DFT results

PBEsol on HSE06 geometries run on beta-Ga2O3 [C2/m, #12], Ca at the Ga position adjacent to Zn at the Ga position, charge -1, spin 1/2, on the Ga site with 4 O at a mean 1.84 Å and the Ga site with 6 O at a mean 2.00 Å, about C1 symmetry, nucleus: Ga with 4 O at 1.83 to 1.87 Å, 3.38 Å from the atom with the most spin finished: quadrupole coupling eQVzz/h of ⁶⁹Ga = -17.5 MHz, net spin on the atom (in its Voronoi cell) = -0.001 electrons
r²SCAN on HSE06 geometries run on hexagonal GaN, Cd at the Ga position adjacent to Mn at the Ga position, charge +1, spin 1, about Cs symmetry, nucleus: Ga with 4 N at 1.93 to 2.04 Å, 3.18 Å from the atom with the most spin finished: quadrupole coupling eQVzz/h of ⁶⁹Ga = 24.9 MHz, net spin on the atom (in its Voronoi cell) = 0.007 electrons